Computed values

formula	symmetry	system	theory	result
pentatitanium trisilicide	P6₃/mcm	vacancy-mediated migration of Ga, substituting for Ti, as a complex with a vacant Ti site	r²SCAN	m_Ga at the TS 0 Bohr magnetons; relaxation volume at the saddle point 2.2 Å³; d_min(Ga-Si) at the TS 2.54 Å; d_min(Ga-Ti) at the TS 2.72 Å
tantalum disilicide	P6₂22	one excess Ga atom, Si-site kick-out, with the displaced Si kept in the cell	r²SCAN	magnetic moment on the Ga atom 0 Bohr magnetons; V_rel 20.3 Å³; minimum Ga-Si distance 2.24 Å; minimum Ga-Ta distance 2.52 Å